Calculations on monoclinic AgCuLa2Mg2P4 (Cm) with PBEsol yield a volume per atom of 20.7 Å^3/atom.
With HSE06, we obtain for rhombohedral SrRaBr4 (R-3m) a calculated lowest direct band-gap energy E_dir of 5.571 eV.
Calculations on orthorhombic PtIrPr (Imma) (ε_[100] = -3%, uniaxial) with PBEsol (remark: doubtful) yield a near-Fermi-level density of states (DOS, window half-width ≈ 0.2 eV) of 2.528 states/eV per atom, a largest local magnetic moment (spin contribution) of 1.975 Bohr magnetons, an energy relative to the unstrained structure of 12.84 meV per atom and a σ (uniaxial, tension positive) of -7.779 GPa.
With PET-OMat-S (machine-learned potential), we obtain for tetragonal NiIrSi4 (P4/mmm) a ΔHf of -0.44 eV per atom.
Calculations on tetragonal ZrHfN2O (I4mm) with LDA (remark: doubtful) yield an electron effective mass m* of 0.31 m_0.
Calculations on monoclinic Cd6Se2Te3S (C2) with r2SCAN (remark: without LO-TO splitting) yield a highest-frequency Γ mode without LO–TO splitting of 218 1/cm.
Calculations on cubic Ni7Mn (Fm-3m) (under biaxial strain of -1.5% in the (001) plane) with r2SCAN+rVV10 yield a net magnetization of 1.04 μB per atom.
With r2SCAN+SOC, we obtain for cubic Ag3Pd (Pm-3m) a volume per atom of 16.6 Å^3/atom.
With rVV10, we obtain for trigonal Sn2SiS2Se4 (P3m1) an elastic stiffness constant C33 of 33.93 GPa, an elastic stiffness constant C44 of 9.44 GPa and a Poisson's ratio (Hill) of 0.287.
Calculations on cubic PtGe (P213) with HISS (remark: doubtful) yield a near-Fermi-level density of states (DOS, window half-width ≈ 0.2 eV) of 0.267 states/eV per atom.
Calculations on tetragonal Sr2Ba2P2O (I4/mmm) with HSE06 yield a calculated VBM–CBM gap of 1.25 eV.
With SevenNet-0 (machine-learned potential), we obtain for monoclinic PbCdAsSb (Cc) (remark: without LO-TO splitting) a highest-frequency Γ mode without LO–TO splitting of 182 1/cm.